Calculated properties

With SCAN, we obtain for PbAl$_{2}$ZrO$_{6}$ (space group P4/mmm) a ΔH$_{f}$ of -2.87 eV per atom.
With revPBE, we obtain for HfSnO$_{4}$ (space group P4/mmm) (remark: doubtful: it includes the strain energy of another functional's geometry) a ΔH$_{f}$ of -2.15 eV per atom.
With DFT-LDA, we obtain for MgHgZn$_{3}$S$_{5}$ (space group R3m) a ΔH$_{f}$ of -0.82 eV per atom.
With r2SCAN meta-GGA, we obtain for GeSi$_{2}$C$_{3}$ (space group P3m1) (remark: doubtful: it includes the strain energy of another functional's geometry) a ΔH$_{f}$ of 0.51 eV per atom.
Calculations on rhombohedral lanthanum gallium oxide (started as R3c) with SevenNet-l3i5 (machine-learned potential) yield a ΔH$_{f}$ of -2.68 eV per atom.
Calculations on TlSrLaWO$_{6}$ (space group F$\bar{4}$3m) with DFT (PBE) yield a ΔH$_{f}$ of -2.45 eV per atom.
Calculations on GaB3N2As2 (space group Pmm2) with rVV10 yield a ΔH$_{f}$ of 0.15 eV per atom.
Calculations on ordered Hg$_{0.5}$Zn$_{0.5}$Se (space group P3m1) with LAK (remark: doubtful: it includes the strain energy of another functional's geometry) yield a ΔH$_{f}$ of -0.42 eV per atom.
Calculations on ordered Pd$_{2}$Ge$_{0.5}$Sn$_{0.5}$ (space group P$\bar{6}$m2) with SevenNet-l3i5 (machine-learned potential) yield a ΔH$_{f}$ of -0.47 eV per atom.
Calculations on WHfSi$_{2}$ (space group Pmc2$_{1}$) with r2SCAN meta-GGA yield a ΔH$_{f}$ of -0.31 eV per atom.
With DFT (PBE), we obtain for ordered Mg$_{0.5}$Zn$_{0.5}$Se (space group P3m1) (remark: doubtful: it includes the strain energy of another functional's geometry) a ΔH$_{f}$ of -0.97 eV per atom.
With DFT (PBEsol), we obtain for Ni$_{2}$AuSn (space group Fm$\bar{3}$m) a ΔH$_{f}$ of -0.15 eV per atom.
With PBE+U, we obtain for BaFeVF$_{7}$ (space group C2) a ΔH$_{f}$ of -3.35 eV per atom.
With DFT (PBE), we obtain for ordered Hf$_{0.4}$Zr$_{0.6}$N (space group R$\bar{3}$m) a ΔH$_{f}$ of -1.70 eV per atom.
With DFT-LDA, we obtain for AsSbSTe2 (space group R3m) a ΔH$_{f}$ of -0.15 eV per atom.
With PET-OMat-S (machine-learned potential), we obtain for CrZr$_{4}$NbN$_{6}$ (space group P$\bar{3}$m1) a ΔH$_{f}$ of -1.43 eV per atom.
Calculations on In$_{2}$VCS (space group P$\bar{6}$m2) with SevenNet-0 (machine-learned potential) yield a ΔH$_{f}$ of 0.27 eV per atom.
Calculations on CoNiSi (space group F$\bar{4}$3m) with DFT (PBE) yield a ΔH$_{f}$ of -0.02 eV per atom.
Calculations on BaAl2HfO6 (space group P4/mmm) with DFT (PBE) yield a ΔH$_{f}$ of -2.78 eV per atom.
With PET-OMat-S (machine-learned potential), we obtain for ordered Rh$_{3}$Ge$_{0.5}$Si$_{0.5}$ (space group P4/mmm) a ΔH$_{f}$ of -0.29 eV per atom.
With DFT (PBE), we obtain for MnFePt$_{2}$ (space group P4/mmm) (remark: not the ground state) a ΔH$_{f}$ of -0.27 eV per atom.
Calculations on Ta$_{2}$O$_{5}$ (ditantalum pentoxide) (space group Cmmm) (started as Cmmm) with DFT (PBE) yield a ΔH$_{f}$ of -2.94 eV per atom. Measurements on Ta2O5 (phase not stated) find a formation enthalpy of -489 kcal/mol (298 K).
Calculations on CaSrAl$_{7}$Ge (space group P4mm) with DFT (PBEsol) (remark: doubtful: it includes the strain energy of another functional's geometry) yield a ΔH$_{f}$ of -0.22 eV per atom.
With DFT-LDA, we obtain for an ultrathin sheet of ordered Mg$_{0.5}$Zn$_{0.5}$Br$_{2}$ a ΔH$_{f}$ of -1.42 eV per atom.